DFT results

- AlPdZrLi in F-43m, Ta substitutional on Zr, on 1 of 8 sublattice sites: PBEsol substitution energy 1.72 eV
- In2HgTe2 in P-1, Cd substituting for In (next to 2 Hg and 4 Te), 1 in 12: r2SCAN substitution energy 0.01 eV
- germanium disulfide in Pc, Si substitutional on Ge (site 5 of 6), on 1 of 12 sublattice sites: HSE06 (remark: doubtful: it includes the strain energy of another functional's geometry) substitution energy -0.99 eV
- GaInCu2Se4 in I-42m, Cd substitutional on Ga, on 1 of 4 sublattice sites: HSE06 (remark: doubtful: it includes the strain energy of another functional's geometry) substitution energy 1.09 eV